Calculated properties

compound & symmetry & system & theory & remark & result & expt. \\
\hline
ordered In$_{0.5}$Al$_{0.5}$P & P$\bar{4}$m2, No. 115 & - & GFN1-xTB (tight binding) & - & G$_{VRH}$ 28.26 GPa; polycrystalline Young's modulus (Hill) 74.69 GPa; C11 114.8 GPa; C12 41.71 GPa; C13 56.17 GPa; C33 90.20 GPa & - \\
ordered HgS$_{0.5}$Se$_{0.5}$ & P3m1, No. 156 & - & LDA & doubtful & G$_{VRH}$ 14.80 GPa; polycrystalline Young's modulus (Hill) 41.02 GPa; C11 80.26 GPa; C12 53.42 GPa; C13 44.33 GPa; C33 95.78 GPa & - \\
TiNbCo4Al2 & P-4m2 & - & PET-OMat-S (machine-learned potential) & - & G$_{VRH}$ 33.59 GPa; polycrystalline Young's modulus (Hill) 94.73 GPa; C11 207.4 GPa; C12 203.0 GPa; C13 128.2 GPa; C33 249.1 GPa & - \\
BaSnZr$_2$O$_6$ & Pmm2, No. 25 & - & MACE-MPA-0 (machine-learned potential) & - & G$_{VRH}$ 60.63 GPa; polycrystalline Young's modulus (Hill) 157.8 GPa & - \\
BaSnS2 & R-3m & on the lattice of PbSnS2 & PBEsol & - & G$_{VRH}$ 28.54 GPa; polycrystalline Young's modulus (Hill) 77.30 GPa; C11 124.0 GPa; C12 51.26 GPa; C13 86.27 GPa & - \\
wurtzite AlSb & - & - & CHGNet 0.3.0 (machine-learned potential) & - & G$_{VRH}$ 7.98 GPa; polycrystalline Young's modulus (Hill) 22.69 GPa; C11 65.73 GPa; C12 37.54 GPa; C13 38.22 GPa; C33 74.99 GPa & AlSb (zincblende, F-43m): shear modulus 31.1 GPa (isotropic polycrystal average), Young's modulus 79.4 GPa (isotropic polycrystal average) \\
galena (PbS) & Fm$\bar{3}$m, No. 225 & - & PBEsol & - & G$_{VRH}$ 33.26 GPa; polycrystalline Young's modulus (Hill) 84.33 GPa; C11 150.1 GPa; C12 15.75 GPa; C44 19.91 GPa; Poisson's ratio (Hill) 0.268 & shear modulus 33 GPa (cubic, 293 K, polycrystal average from single-crystal data), Young's modulus 68.95 GPa (polycrystal, resonant ultrasound spectroscopy), C11 127 GPa (rock salt, 300 K), C12 29.8 GPa (300 K), C44 24.8 GPa (galena, single crystal, 298 K), Poisson's ratio 0.27 (cubic, polycrystal, 293 K) \\
löllingite (FeAs$_2$) & - & lattice fixed to that of RuAs$_2$ & LDA & - & G$_{VRH}$ 93.03 GPa; polycrystalline Young's modulus (Hill) 206.8 GPa; Poisson's ratio (Hill) 0.112; aggregate compressional wave velocity V$_P$ 5.527 km/s; isotropic aggregate V$_S$ 3.655 km/s & - \\